First-principles data

crystal  case  functional  remark  shortest bond from adsorbate O to surface Ti [Å]
2,2,6,6-tetramethyl-3,5-heptanedione (enol) adsorbed on bare TiN(100)  associative (non-dissociative) adsorption at 0.56 nm⁻²  vdW-DF2  -  2.00
atomic O adsorbed on chlorinated rutile TiO2(110), with 2.6 terminal Cl and 2.6 bridging Cl per nm²  coverage of 0.87 nm⁻²  r2SCAN+rVV10  a bond of the surface opens  1.79
CF3COOH/C54-TiSi2(001), clean surface  associative (non-dissociative) adsorption at 0.64 nm⁻²  rev-vdW-DF2  the thin slab distorts; the surface is metastable, as it has a lower form  2.20